First-principles data

AgGa3As2Se2 [P-4m2], at 300 K | r2SCAN | median free path ℓ of the phonons that carry heat: 13 nm | median group velocity vg of the heat carriers: 1.7 km s⁻¹ | median τph (heat carriers): 7.7 ps
pyrite-type PtN2, evaluated at temperature T = 600 K | r2SCAN | median free path ℓ of the phonons that carry heat: 230 nm | median group velocity vg of the heat carriers: 3.7 km s⁻¹ | median τph (heat carriers): 49 ps
orthorhombic VBaCsS4 [Pnma, #62], evaluated at temperature T = 300 K | r2SCAN+rVV10 | median free path ℓ of the phonons that carry heat: 10 nm | median group velocity vg of the heat carriers: 1.7 km s⁻¹ | median τph (heat carriers): 6.2 ps
orthorhombic ordered ZnSn0.5Ge0.5N2 [Pmn2_1, #31], evaluated at temperature T = 600 K | r2SCAN | median free path ℓ of the phonons that carry heat: 160 nm | median group velocity vg of the heat carriers: 3.3 km s⁻¹ | median τph (heat carriers): 40 ps